First-principles data

Crystal	System	Method	Remark	Result
an isolated pair of neutral Mn and Mo atoms	lowest electronic state found, relative to the separate atoms	scalar-relativistic PBE0	not checked against measurements	interaction energy at a separation of 2 Å 0.319 eV; interaction energy at a separation of 2.2 Å -0.247 eV
Al0.75Sc0.25N (wurtzite), Ga content 16.7% of cation sites	ε = +1% (biaxial), (0001) film, Al28Sc12Ga8N48 SQS supercell, collective wurtzite-to-wurtzite inversion via the layered-hexagonal geometry	r2SCAN	not checked against measurements	ferroelectric switching barrier 274.5 meV per formula unit; energy of the polarization-reversed state with respect to the starting state, for a fixed dopant arrangement 4.6 meV per formula unit